Simulation summary

We ran r2SCAN on r2SCAN+rVV10 geometries on a Cl atom (bonded to Hf; accepting an H bond from O; Cl-Hf 2.54 Å; one of 3 alike) of intact adsorbed HfCl4 on non-crystalline InGaZnO4 carrying 6.9 OH per nm² of surface (coverage 0.86 per nm²) (remark: one small patch, and a learned potential made the glass; the surface is metastable, as it has a lower form; a bond of the surface opens) and found that its Q_Bader of Cl (ground state) is -0.71 e, its QTAIM charge of Cl in the presence of the core hole, including the hole's charge is 0.00 e, its Bader electrons gained by the adsorbate upon core-hole creation (overestimates the charge transfer) is 0.16 and its initial-state Cl 2p3/2 CLS range over like atoms (max − min) is 0.19 eV.

When an ordered monolayer of the thiol C2H6S (R-SH → RS* + ½ H2, R = ethyl) on unmodified gold (111) (5.49 molecules per nm², 2 per cell) is calculated with rev-vdW-DF2 (remark: not checked against measurements; without the metal adatoms that real thiolates bind; without the herringbone reconstruction), the average reaction energy per adsorbate (uncoated surface and gas as reference, negative = favourable) is -0.54 eV and the energy change per unit area on reaction of the gas with the uncoated surface (negative if energy is released) is -3.0 eV/nm².

When oxygen vacancy (V_O) close to the interface between amorphous SiO2 and amorphous InGaZnO4 (1.6 Å into the amorphous SiO2 from interface 1, at a site bonded to 2 Si + 1 Zn) is calculated with TASK (remark: one site in one model; one charge is only metastable; a nearby site is lower; a lower state of another sort isn't counted; the same calculation in HSE06 missed its lab check), the trap energy ET − EV for the +2/+1 transition, with respect to the a-InGaZnO4 valence band is 3.67 eV.

When Mg on Hf's site next to Si on Hf's site in HfO2 (Pca21) (in its lowest form at each charge) is calculated with HSE (remark: the supercell may bias an open shell's anisotropy; its two charges lie on unlike sites or axes; it may have changed its form; not checked against measurements), the CTL (-2/-3) referenced to the valence band edge, +2% in-plane biaxial strain on (001) is 4.918 eV.

When P on Si's site with added H near the interface of SiO2 on Si(001) (3.7 Å into the Si from interface 1) is calculated with HSE (remark: one site in one model; its depth differs with its charge; not checked against measurements), the binding energy Eb referenced to an isolated H atom, positive for a bound state, with the defect charge unchanged at +1 is 0.99 eV.

We ran r²SCAN on a Ga atom (bonded to 4 O; 3.84 Å from the defect) at interstitial H (charge +1; as a hydroxyl; nearest metals Ga at 2.4 Å, Zn at 2.5 Å, Zn at 2.5 Å, Zn at 2.6 Å and Zn at 2.8 Å) in amorphous oxide of Ga and Zn in the atomic ratio 1:2 (remark: not checked against measurements; a learned potential made the glass; includes a lasting rearrangement of the glass; without the cell's charged background, about 0.2 eV higher per unit of positive charge; with the core hole its sign may differ) and found that its initial-state Ga 1s core-level shift (CLS) from the mean Ga binding energy in the defect-free film is -0.28 eV and its Ga 1s BE shift (initial state only, same atom, defective minus pristine) is 0.07 eV.

When the impurity-diffusion jump of one silver atom into a neighboring tantalum vacancy in Ta (Im-3m) (2.86 Å jump with fractional vector 0.5, 0.5, 0.5) is calculated with RPBE (remark: not checked against measurements), the activation barrier for the jump is 0.81 eV.

We ran r2SCAN ΔSCF on an In atom (neighbours O at 2.04, 2.05, 2.20, 2.24 and 2.34 Å; nearest metal In at 3.21 Å; 2.52 Å from the defect) at an O vacancy (charge +2; the missing O was bonded to 2 In and 2 Zn; nearest metals Zn at 2.5 Å, Zn at 2.5 Å, In at 2.5 Å, In at 3.0 Å and Zn at 3.1 Å) in amorphous indium gallium zinc oxide with an atomic ratio of In:Ga:Zn = 2:1:3 (remark: not checked against measurements; a learned potential made the glass; without the cell's charged background, about 0.2 eV higher per unit of positive charge) and found that its core-electron binding energy shift ΔCEBE of In 3d from the In mean in the defect-free film is 0.51 eV.

We ran r²SCAN on interstitial hydrogen (H_i) in Nb (Im-3m) and found that its relaxation volume V_rel calculated with a supercell of 216 lattice sites is 3.1 Å^3, its distance from the point-defect atom to the closest niobium atom is 1.92 Å and its net atomic charge of the H defect atom from Bader analysis is -0.70 e.

We ran HSE on wurtzite-type GaN with magnesium substituted on 12.5% and zirconium on 12.5% of the cation sites (stress-free, one quasi-random Ga36Mg6Zr6N48 cell) (remark: not checked against measurements) and found that its square of the thickness-mode electromechanical coupling factor kt is 8.1 %.

When the gas-phase reaction Hf(CH3)2Cp2 + B(OH)(OSiH3)2 → Hf(OB(OSiH3)2)(CH3)Cp2 + CH4 (second reactant: a molecular model of boron's hydroxyl; surface modeled: silica) is calculated with transition-state theory with Eckart tunneling on ωB97M-V//ωB97X-D3(BJ) (remark: not checked against measurements), the log₁₀[k∞(100 °C)/(cm³ molec⁻¹ s⁻¹)] is -20.8, the log₁₀[k∞(200 °C)/(cm³ molec⁻¹ s⁻¹)] is -20.1, the log₁₀[k∞(300 °C)/(cm³ molec⁻¹ s⁻¹)] is -19.7 and the log₁₀[k∞(400 °C)/(cm³ molec⁻¹ s⁻¹)] is -19.3.

We ran rev-vdW-DF2 on r2SCAN+rVV10 geometries on isolated Cr atom on defective free-standing ML GaS (one V_S, upper face) (remark: not checked against measurements) and found that its permeation barrier across the sheet, referenced to the lowest-energy site is 3.16 eV.

We ran r2SCAN+rVV10 on the reaction O-H* + HfI4 → O-HfI3* + HI on non-crystalline Ta2O5 with 4.7 surface OH groups per square nanometer (1.27 nm² cell) (remark: this method missed its lab check on barriers; includes a surface proton's move; one patch of a glass that a learned potential made; the slab has a lower form) and found that its reaction barrier from the adsorbed state is 0.79 eV.

We ran transition-state theory on r2SCAN+rVV10 on H2 adsorbed on Ru(0001) precovered with one monolayer of H in threefold fcc hollows (1.01 nm² cell, gas at 10 Pa) (remark: not checked against measurements) and found that its log10 θeq of the intact molecule at 250 °C, neglecting reactions is -6.5.

When ZrO2:Ba (3.12 cat%) in the monoclinic P21/c phase with compensating V_O on 1.56% of sites (clamped to the polar phase's (001) plane at -2% biaxial strain, in its own lowest orientation, one quasi-random Zr31BaO63 cell) is calculated with r²SCAN (remark: not checked against measurements), the energy relative to the polar orthorhombic Pca2_1 film is -26.3 meV per formula unit.

When the gas-phase dissociative ionization e⁻ + V(O)Me2 → VMe2⁺ (rearranged) + O + 2 e⁻ is calculated with r2SCAN-D4//ωB97X-D3(BJ) (remark: not checked against measurements), the thermochemical threshold at 0 K is 13.56 eV.

When Pt(111) with subsurface interstitial H (the most weakly bound atom of an adsorbed layer of 14.8 H atoms/nm² (7 per cell), with the others left on the surface, most stable site up to 2.15 Å deep) is calculated with rev-vdW-DF2, the ν_min(H) (lowest of 3 modes, fixed host) is 654 cm-1, the middle of the three vibrational frequencies of H (host atoms fixed) is 663 cm-1 and the largest of the three hydrogen vibration frequencies in the rigid-lattice approximation is 894 cm-1.

We ran rev-vdW-DF2//r2SCAN+rVV10 on the removal of one surface atom as SO2(g) on monolayer MoS2 with 2.9 × 10¹⁴ cm⁻² of adsorbed oxygen (1.40 nm² cell) (remark: not checked against measurements; an upper bound; this coverage is unstable against its neighbours, or a lower structure was missed) and found that its removal energy at the easiest site found, with any ligands taken from the surface is 1.05 eV.

We ran r2SCAN+rVV10 on the band of the bend of GeH bonded to three Si (2 modes per cell) at the reacting site after the step GeH4(g) → GeH3* + H* (at neighbouring atoms of two dimers in one row (bare Ge and bare Ge)) on clean Si(001)-2×1 (2.4 nm² cell) (remark: not checked against measurements; this method's intensities are noisy on Si and Ge, and weak ones by twofold or more; the product may have lower forms) and found that its IR band intensity per simulation cell (electric field along the surface normal) is 0.6 km/mol.

When an O atom (neighbours Zn at 1.95 Å (which has 4 O), Zn at 2.02 Å (3 O), In at 2.08 Å (6 O), Zn at 2.09 Å (5 O); 2.64 Å from the defect) at an O vacancy holding two H (charge 0; as two H on metals; the missing O was bonded to 1 Ga and 3 Zn; nearest metals Ga at 1.8 Å, Zn at 2.0 Å, Zn at 2.2 Å, Zn at 2.2 Å and Ga at 3.0 Å) in amorphous indium gallium zinc oxide with an atomic ratio of In:Ga:Zn = 1:3:2 is calculated with r2SCAN ΔSCF (remark: not checked against measurements; a learned potential made the glass), the core-electron binding energy shift ΔCEBE of O 1s from the O mean in the defect-free film is -0.34 eV.

When N2O adsorbed on bare C54-TiSi2(001) (coverage 0.64 per nm², intact) is calculated with r2SCAN+rVV10 (remark: the thin slab distorts; the surface is metastable, as it has a lower form; at best metastable, as a reacted form is lower in r2SCAN+rVV10), the shortest N_ads–Ti_surf bond distance is 2.05 Å, the shortest O_ads–Ti_surf bond distance is 1.92 Å, the shortest N_ads–Si_surf bond distance is 1.77 Å, the maximum adsorption-induced N–N bond length change is 0.290 Å and the largest Δd(N-O) on adsorption is 0.205 Å.

When an O atom (bonded to 1 In and 2 Ga; 2.86 Å from the defect) at an O vacancy holding two H (charge +2; as one H on metal and a hydroxyl; the missing O was bonded to 1 In and 2 Ga; nearest metals Ga at 1.6 Å, Ga at 2.0 Å, In at 2.6 Å, Ga at 3.2 Å and Ga at 3.3 Å) in amorphous indium gallium zinc oxide with an atomic ratio of In:Ga:Zn = 1:4:1 is calculated with r²SCAN (remark: such values missed their lab check; a learned potential made the glass), the ¹⁷O quadrupolar coupling constant C_Q is 5.83 MHz and the electric-field-gradient (EFG) asymmetry η is 0.22.

We ran r2SCAN with HSE06 band edges on boron at the hafnium position (BHf) in HfZrO4 (P2_1) (an ordered alloy) (remark: the carriers may be the host's own; a charge may not be stable; the host's gap may be too narrow; the carriers probably lie mostly on the host's atoms; this method missed its lab check) and found that its (3+/2+) level relative to the valence band maximum is 0.55 eV and its (3+/2+) level's depth below the conduction band minimum is 5.15 eV.

We ran r2SCAN molecular dynamics on the recoil ejection of OH from the surface of amorphous Si2N2O with 1.7 NH2, 3.4 OH and 3.4 NH per nm² (kick along the outward normal to the group OH as a whole, which has 1 O-Si bond to the surface and whose O lies 1.02 Å below the highest atom, 1.18 nm² cell at 0 K, one trajectory after a recoil of 7.624 eV) (remark: a learned potential made the glass) and found that its restoring force on OH at 5.84 fs is 4.06 eV/Å, its restoring force on OH at 12.97 fs is 3.69 eV/Å, its restoring force on OH at 20.83 fs is 2.94 eV/Å, its restoring force on OH at 31.49 fs is 1.46 eV/Å, its restoring force on OH at 44.96 fs is 0.74 eV/Å and its restoring force on OH at 62.96 fs is 0.40 eV/Å.